Q: What does PBEsol ΔSCF on r2SCAN+rVV10 geometries give for a surface O atom (bonded to 2 H and Hf; donating an H bond to Cl, donating an H bond to O; 1.2 Å below the adsorbate-free surface's top heavy atom) beside intact adsorbed BCl3 on am-HfO$_2$ with a surface OH concentration of 6.7 per nm² (at a coverage of 0.84/nm²) (remark: its lab check passed, but had no case like this; one small patch, and a learned potential made the glass; a bond of the surface opens)?
A: The O 1s core-level binding energy (CLBE, from the surface's pre-adsorption vacuum level, aligned to one measured peak) is 537.49 eV and the ΔBE(O 1s) vs. the substrate peak is 2.97 eV.

Task: estimate the r2SCAN ΔSCF on r2SCAN+rVV10 geometries result for an O atom (in C8H8O2Ru; bonded to C; accepting an H bond from O; one of 2 alike) of the adsorbed product of the step Ru(chd)(CO)3 → Ru(chd)(CO)2* + CO (chd = 1,3-cyclohexadiene) on low-cristobalite SiO$_2$ (101) facet terminated by single silanols at 4.9/nm² (at a coverage of 0.61/nm²) (remark: its lab check passed, but had no case like this; the product may have lower forms).
Answer: O 1s core-level binding energy (CLBE, from the surface's pre-adsorption vacuum level, aligned to one measured peak) 538.24 eV, ΔBE(O 1s) vs. the substrate peak 0.27 eV, O 1s initial-state shift vs. the substrate line 1.05 eV and O 1s XPS shift due to final-state effects, measured from the substrate's own peak -0.78 eV

Task: estimate the RPBE ΔSCF on r2SCAN+rVV10 geometries result for a surface O atom (bonded to Ru, and to Si of the adsorbate; 0.8 Å above the adsorbate-free surface's top heavy atom) beside reacted SiH3Cl (split into ClHSi (on O and Ru) and 2 × H (on Ru)) on 0.25 ML O(hcp)/Ru(0001)-(2×2) (at a coverage of 0.99/nm²) (remark: its lab check passed, but had no case like this; other products may be lower).
Answer: O 1s core-level binding energy relative to E$_F$ (calibrated against one experimental peak) 529.32 eV

Q: What does r2SCAN ΔSCF on r2SCAN+rVV10 geometries give for an O atom (in C5H7O2; bonded to C, and to Al of the surface; O-C 1.37 Å, O-surface Al 1.75 Å) of reacted acetylacetone (enol) (split into C5H7O2 (on Al and N) and H (on N)) on clean (10-10)-oriented AlN surface (at a coverage of 1.08/nm²) (remark: its lab check passed, but had no case like this; other products may be lower)?
A: The O 1s core-level binding energy (CLBE, from the surface's pre-adsorption vacuum level, aligned to one measured peak) is 535.92 eV.

Task: estimate the PBEsol ΔSCF on r2SCAN+rVV10 geometries result for an O atom (in C5H9O2; bonded to C, and to Si of the surface; accepting an H bond from O) of reacted acetylacetone (enol) (turned into C5H9O2 (with H from the slab, on Si)) on Si(111), with one H on each top Si atom (coverage 0.87 per nm²) (remark: other products may be lower).
Answer: O 1s core-level binding energy (CLBE, from the surface's pre-adsorption vacuum level, aligned to one measured peak) 536.46 eV

Q: What does RPBE ΔSCF on r2SCAN+rVV10 geometries give for an O atom (bonded to C, and to Ti of the surface; O-C 1.23 Å, O-surface Ti 2.11 Å) of intact adsorbed Mo(CO)6 on clean (100)-oriented TiN surface (at a coverage of 0.86/nm²) (remark: its lab check passed, but had no case like this)?
A: The O 1s core-level binding energy relative to E$_F$ (calibrated against one experimental peak) is 531.70 eV.

Task: estimate the PBEsol ΔSCF on r2SCAN+rVV10 geometries result for a surface O atom (bonded to H and Al, and to In of the adsorbate; level with the adsorbate-free surface's top heavy atom) beside intact adsorbed InMe3 on am-Al$_2$O$_3$ with a surface OH concentration of 7.2 per nm² (at a coverage of 0.90/nm²) (remark: its lab check passed, but had no case like this; one small patch, and a learned potential made the glass; the surface is metastable, as it has a lower form; at best metastable, as a reacted form is lower; a bond of the surface opens).
Answer: O 1s core-level binding energy (CLBE, from the surface's pre-adsorption vacuum level, aligned to one measured peak) 536.86 eV and ΔBE(O 1s) vs. the substrate peak 0.82 eV

Task: estimate the r2SCAN ΔSCF on r2SCAN+rVV10 geometries result for an O atom (in ClMoO2; bonded to Mo, and to Ga of the surface; accepting an H bond from O) of the adsorbed product of the step O-H* + MoO2Cl2 → O-MoO2Cl* + HCl on hydroxylated β-Ga2O3(010), with 5.8 terminal OH and 5.8 bridging OH per nm² (coverage 0.73 per nm²) (remark: its lab check passed, but had no case like this; the product may have lower forms).
Answer: O 1s core-level binding energy (CLBE, from the surface's pre-adsorption vacuum level, aligned to one measured peak) 536.21 eV, ΔBE(O 1s) vs. the substrate peak 0.47 eV, O 1s initial-state shift vs. the substrate line 1.01 eV and O 1s XPS shift due to final-state effects, measured from the substrate's own peak -0.54 eV